r2SCAN+rVV10//rev-vdW-DF2 predicts that solid Cr(C6H6FN)(CO)3 (C6H6FN has SMILES Nc1ccc(F)cc1) (molecular solid crystallizing in Pnma with 4 formula units in the primitive cell) (remark: the same calculation in rev-vdW-DF2 missed its lab check on differences between like compounds; melting and decomposition are ignored; a very soft mode may overstate the entropy and pressure) has a log10 of the vapor pressure in Pa (25 °C) of -6.3, a log10 of the vapor pressure in Pa (100 °C) of -1.7, a log10 of the vapor pressure in Pa (150 °C) of 0.5, a log10 of the vapor pressure in Pa (200 °C) of 2.2 and a sublimation temperature at a vapor pressure of 1 Torr of 472 K. r2SCAN+rVV10//rev-vdW-DF2 predicts that solid Sn(C6H11S)4 (C6H11S has SMILES [S-]C1CCCCC1) (molecular crystal, space group P42/n, 2 formula units per primitive cell) (remark: the same calculation in rev-vdW-DF2 missed its lab check on differences between like compounds; melting and decomposition are ignored; a very soft mode may overstate the entropy and pressure) has a log10 of the vapor pressure in Pa (25 °C) of -10.4, a log10 of the vapor pressure in Pa (175 °C) of 0.2 and a log10 of the vapor pressure in Pa (225 °C) of 2.3.